Calculated properties

* interstitial H near the interface of amorphous Al2O3 on amorphous SiO2, 0.3 Å into the amorphous SiO2 from interface 2, bonded to 1 O at charge +1, bonded to 1 Al at charge -1: HSE06 (remark: one site in one model; a metastable level; the H stays a proton, with its electrons on the stack's own atoms; this method missed its lab check) transition level above valence band of amorphous Al2O3 (+1/0) 5.24 eV, transition level below conduction band of amorphous Al2O3 (+1/0) 0.19 eV, transition level above valence band of amorphous SiO2 (+1/0) 5.73 eV, transition level below conduction band of amorphous SiO2 (+1/0) 1.75 eV, transition level above valence band of amorphous Al2O3 (0/-1) 2.60 eV, transition level below conduction band of amorphous Al2O3 (0/-1) 2.84 eV